Calculated properties

compound & system & method & remark & result \\
\hline
Ta-doped Σ7 (21-30)[0001] symmetric tilt grain boundary of hcp Ru & solute coverage of one atom per 0.61 nm² & r²SCAN & only its sign was checked against measurements; the host has moments that may be an artifact & ΔW_sep per solute atom (Rice-Wang), as-cleaved solute site, negative for embrittlement 0.68 eV; change in work of separation per unit area (solute left in its as-cleaved position) 0.18 J/m^2 \\
Bi solute atom at the Σ3 (112) symmetric tilt grain boundary about [1-10] in fcc Cu & solute coverage of one atom per 0.63 nm² & r²SCAN & only its sign was checked against measurements & change in Griffith work of interfacial separation per solute atom (Rice-Wang, negative if embrittling), solute at the energetically preferred site on either fracture surface -2.47 eV; solute-induced change in work of separation, with the solute at its most stable site on either fracture surface -0.63 J/m^2 \\